r2SCAN run on monoclinic VTaGe2 in Pm finished: volume = 16.7 Å³ per atom
r2SCAN run on orthorhombic Ga2YLaO6 in Fddd finished: magnetic moment = 0.00 μB per atom
r²SCAN+U run on monoclinic Mo4Fe4MnMg3O16 in Cm finished: density = 5.16 g/cm³, energy above competing phases = 13 meV/atom
HSE06 run on tetragonal Ag2SrF4 in I4/mmm finished: computed least direct gap = 2.08 eV, computed band gap with spin-orbit coupling = 1.91 eV
r2SCAN run on (331)-oriented Heusler GaMnRu2 surface in Fm-3m finished: surface energy = 2.66 J/m²
r2SCAN run on Ti3N4 in C2/m finished: magnetic moment = 0.00 μB per atom
r2SCAN run on Fe9Si in R-3m finished: shear modulus = 67 GPa, Young's modulus = 180 GPa
r2SCAN run on trigonal ScMn2YO6 in P31m finished: volume = 11.6 Å³ per atom
r²SCAN+rVV10 run on orthorhombic SbAs in Pnma finished: density = 5.99 g/cm³, energy above competing phases = 15 meV/atom, cohesive energy = 2.92 eV/atom, states at Fermi level = 0.02 per eV per atom; vs measured: SbAs (allemontite, R-3m): density 6 g/cm³
r²SCAN+rVV10 run on trigonal GaRhYSb3 in P3m1 finished: volume = 24.4 Å³ per atom
r2SCAN run on BaSiBi in C2/m finished: volume = 34.1 Å³ per atom
r2SCAN run on orthorhombic FeMn in Imma finished: volume = 13.1 Å³ per atom
r2SCAN run on Ni2Pd3 in I4/mmm, (105) surface finished: surface energy = 1.53 J/m²
r2SCAN run on trigonal Al2Co2Si in P-3m1 finished: density = 5.26 g/cm³, energy above competing phases = 31 meV/atom, cohesive energy = 4.71 eV/atom, states at Fermi level = 0.59 per eV per atom
r2SCAN run on AlTi3N5 in Pbam finished: computed band gap = 0.00 eV
r²SCAN+rVV10 run on monoclinic GeSbAsSe5 in P2_1 finished: volume = 26.8 Å³ per atom
r2SCAN run on BaZn4O5 in I4/mcm finished: volume = 15.4 Å³ per atom
r2SCAN run on (20-21)-oriented hexagonal BiY2Se surface in P6_3/mmc finished: surface energy = 0.85 J/m²
r²SCAN+U run on tetragonal GeVO4 in P-42_1m finished: volume = 9.6 Å³ per atom
r2SCAN run on wurtzite BeS in P63mc, (10-10) surface finished: surface energy = 0.64 J/m²
r2SCAN run on CrSi2 in I4/mmm, (001) surface, no spin finished: surface energy = 2.62 J/m²
r2SCAN run on MoCrNi6 in P4/mmm finished: density = 9.20 g/cm³, energy above competing phases = 19 meV/atom, cohesive energy = 4.64 eV/atom, states at Fermi level = 0.61 per eV per atom
r²SCAN+rVV10 run on monoclinic SnAu2O4 in C2 finished: density = 10.44 g/cm³, energy above competing phases = 53 meV/atom, cohesive energy = 4.08 eV/atom
r2SCAN run on V2FeIr in Pccm finished: largest atomic moment = 3.01 μB, magnetisation = 0.56 T, size of the spin polarisation at Fermi level = 14 %